Simulation summary

Within PBEsol, PbSrZr2O6 (Amm2) (remark: doubtful: it includes the strain energy of another functional's geometry) is found to have a formation energy from the elements of -3.0 eV per atom.
Within LAK, Hg4SSe2Te (P3m1) (remark: doubtful: it includes the strain energy of another functional's geometry) is found to have a formation energy from the elements of 0.0 eV per atom.
Within PW91, IrNi2AgAl4 (P4/mmm) (remark: doubtful: it includes the strain energy of another functional's geometry) is found to have a formation energy from the elements of -0.5 eV per atom.
Ba3B2P4 (P2_12_12_1) was studied in PBEsol, where its formation energy from the elements equals -0.7 eV per atom.
AuCuSnBi (P3m1) was studied in PET-MAD-S 1.6 (machine-learned potential), where its formation energy from the elements equals 0.0 eV per atom.
Within SevenNet-l3i5 (machine-learned potential), MgCo6Si6 (P6/mmm) is found to have a formation energy from the elements of -0.5 eV per atom.
Pd3Bi2S2 (R-3m) was studied in LAK (remark: doubtful: it includes the strain energy of another functional's geometry), where its formation energy from the elements equals -0.2 eV per atom.
Within r²SCAN, Hf2NbN3 (Cmmm) is found to have a formation energy from the elements of -1.7 eV per atom.